DFT results

crystal; space group; system; theory; DOS near EF (about ±0.4 eV) [states/eV per atom]
LaB2C2; C2/m; neutral B_i, supercell of 30 atoms; PBE; 0.181